Calculated properties

AlN(11-20), otherwise clean, reaction C2H5* + H* → C2H6(g) (recombinative desorption) at two bonded surface atoms (Al-C2H5 and N-H), 1.07 nm² surface cell by transition-state theory on HSE06-D3(BJ)//r2SCAN+rVV10 (remark: r2SCAN+rVV10 missed its lab check on barriers) → log₁₀(k/s⁻¹) for barrier crossing at 1100 °C 7.6, log₁₀(k/s⁻¹) for barrier crossing at 1350 °C 8.4, log₁₀(k/s⁻¹) for barrier crossing at 1600 °C 9.1
amorphous In-Ga oxide (In:Ga = 1:5), O atom (bonded to 1 In and 2 Ga; 2.94 Å from the defect) at interstitial H (charge -1; as a hydroxyl; nearest metals Ga at 2.3 Å, Ga at 2.8 Å, Ga at 2.8 Å, Ga at 2.8 Å and Ga at 3.2 Å) by r²SCAN (remark: not checked against measurements; a learned potential made the glass; the structure isn't a minimum in HSE06; metals trap two of the electrons, and in HSE06 such forms are almost never as stable as charge +1; without the cell's charged background, about 0.2 eV higher per unit of positive charge; with the core hole its sign may differ) → initial-state O 1s core-level binding energy shift relative to the O average in the defect-free film -0.18 eV, initial-state ΔBE(O 1s) vs. the same atom without the defect 0.07 eV
zinc blende ZnS, interstitial Al (Al(i)) diffusion, path: the lowest for long-range travel, charge +1 by r²SCAN (remark: a rival form or path lies close; not checked against measurements) → diffusion barrier at -1.5% volume change under isotropic (hydrostatic) strain 0.991 eV, diffusion barrier at +1.5% volume change under isotropic (hydrostatic) strain 0.907 eV, E_m at -2% biaxial (001) in-plane strain, most favourable orientation 0.976 eV, E_m at +2% biaxial (001) in-plane strain, most favourable orientation 0.892 eV, migration energy at -1% strain under uniaxial stress along [110], most favorable orientation 0.920 eV, migration energy at +1% strain under uniaxial stress along [110], most favorable orientation 0.902 eV
4H-SiC, S–C defect pair (S(C)–C(i)), quasi-cubic (k) C site, total magnetic moment 1 μB for q = +3 and 0 μB for q = +2, metastable configuration for q = +2 by HISS (remark: the pair isn't bound at some charges; such values missed their lab check) → emission FWHM at 0 K for electron capture in charge state +3 0.30 eV
a-GaZnO (Ga:Zn = 2:1), O atom (neighbours Ga at 1.81 Å (which has 4 O), Ga at 1.84 Å (5 O), Zn at 2.06 Å (4 O); 3.53 Å from the defect) at an O vacancy (charge 0; the missing O was bonded to 2 Ga and 1 Zn; nearest metals Ga at 1.4 Å, Ga at 1.6 Å, Zn at 2.4 Å, Ga at 3.1 Å and Ga at 3.3 Å), 1 eV broadening applied, energy calibrant: measured ZnO peak by r2SCAN with half a core hole (remark: such values missed their lab check; a learned potential made the glass) → X-ray absorption onset E_onset at the O K edge (0.25 Mb criterion) 532.39 eV, O K-edge absorption centroid position in the 528–548 eV window 539.32 eV, position of the 1st of 3 absorption peaks at the O K edge 536.7 eV, absorption peak position E_peak at the O K edge (peak 2 of 3) 539.6 eV, energy of the 3rd of 3 peaks in the O K-edge XAS spectrum 543.1 eV
a-GaZnO (Ga:Zn = 1:5), O atom (bonded to 2 Ga and 2 Zn; 2.78 Å from the defect) at an O vacancy holding two H (charge +2; as one H on metal and a hydroxyl; the missing O was bonded to 4 Zn; nearest metals Zn at 1.9 Å, Zn at 2.0 Å, Zn at 2.4 Å, Zn at 2.7 Å and Zn at 3.5 Å) by r²SCAN (remark: not checked against measurements; a learned potential made the glass; without the cell's charged background, about 0.2 eV higher per unit of positive charge; with the core hole its sign may differ) → initial-state O 1s core-level binding energy shift relative to the O average in the defect-free film 0.35 eV, initial-state ΔBE(O 1s) vs. the same atom without the defect 0.18 eV
polar orthorhombic (Pca21) ZrO2 with La on 9.38% of the cation sites and V on 9.38% of the cation sites, stress-free, one quasi-random Zr26La3V3O64 cell by LDA (remark: not checked against measurements; the polar phase is strongly distorted) → unit-cell parameter a 5.294 Å, b-axis lattice parameter 5.032 Å, lattice parameter c 5.082 Å
sinoite (Si2ON2), Mo-on-Si substitution (MoSi) by r²SCAN (remark: the spin is unsure) → unpaired electron number in the q = -4 state 2
first intermediate in the aqueous cleavage of the Si-H bond of SiH(NH2)2-H (a cluster model of hydrogen-rich nitride or polysilazane) by OH⁻, 3 further explicit waters, etchant at 1 mol/L, associative path; at this point: adduct by ωB97M-V/SMD//B3LYP-D4 → bond order (Wiberg) of the Si–H linkage to the departing fragment 0.75, central Si atomic charge (IAO) 1.26 e, IAO partial charge of the leaving hydrogen atom -0.34 e, new-bond Si–O Wiberg index 0.46
Mo(110), with half a layer of O in threefold hollows (2×1), F atom (bonded to 2 Mo of the surface) of reacted ClF3 (split into Cl (on Mo) and 3 × F (on Mo)), coverage 0.89 per nm² by PBEsol ΔSCF on r2SCAN+rVV10 geometries (remark: its lab check passed, but had no case like this; other products may be lower) → E_B(F 1s) (E_F = 0, calibrated to one experimental line) 684.24 eV
gaseous InMe(Me-amd), name: (N,N'-dimethylacetamidinato)(methyl)indium by G0W0@ωB97X-D3(BJ)//ωB97X-D3(BJ) (remark: not checked against measurements) → ionisation energy of occupied level 25, counted from the highest, degenerate levels grouped 29.0 eV
reaction Al(CH3)3* + RuCl4* → Al(CH3)3Cl* + RuCl3* on the Al/Ru-terminated RuAl(110) surface by optB88-vdW//rev-vdW-DF2 (remark: this method puts whole depositions too far uphill) → reaction energy with each species adsorbed separately 1.15 eV